Compound	Symmetry	System	Functional	Remark	Isotropic component of the germanium-73 hyperfine tensor [MHz]	⁷³Ge dipolar hyperfine constant T (A∥ = a_iso + 2T) [MHz]
diamond-cubic germanium	Fd-3m, #227	tantalum substitutional, at the measured lattice, charge -1, spin 1, about Td symmetry, nucleus: Ge with 4 Ge at 2.44 to 2.45 Å, 4.03 Å from the atom with the most spin, mean of 12 alike	DFT-HSE06	the isotropic part lacks core polarization	-10.9	-0.29